Simulation summary

Crystal & Symmetry & Functional & Calculated E$_g$ [eV] \\
\hline
tetragonal ZnAl$_2$GeSb$_4$ & #121 & HSE & 0.79 \\
Ba2GaNbN4 & Cmc21 & HSE & 3.09 \\
BaPd2Al2 & P4/nmm & r²SCAN & 0.00 \\
monoclinic ScGa$_2$O$_4$ & #12 & HSE & 4.13 \\